a single In adatom at an A step (with a square microfacet) of Pt(111) was studied in r2SCAN+rVV10 (remark: the slab's magnetism may be an artefact), where its energy at the step's foot relative to the terrace equals -0.827 eV.